First-principles data

| Formula | Space group | Case | Theory | Remark | Result |
|---|---|---|---|---|---|
| LiSi₂N₃ | Cmc2₁ | native N interstitial | r2SCAN with HSE06 band edges | - | transition level above valence band (-1/-2) 3.96 eV; transition level below conduction band (-1/-2) 2.55 eV; transition level above valence band (-2/-3) 4.28 eV; transition level below conduction band (-2/-3) 2.23 eV |
| TiGeO₄ | P2₁/c | native O interstitial | HSE06 | further charges may be stable | transition level above valence band (0/-2) 2.14 eV; transition level below conduction band (0/-2) 1.08 eV |
| K₃Au₃Sb₂ | R-3m | Co atom occupying an Au lattice site | HSE06 | - | transition level above valence band (+1/0) 0.33 eV; transition level below conduction band (+1/0) 1.06 eV |
| Mg₆TiO₈ | Fm-3m | F atom occupying an O lattice site, reduced coordinates (0.23, 0, 0), position 24e | HSE06 | - | transition level above valence band (+1/0) 4.37 eV; transition level below conduction band (+1/0) 1.10 eV |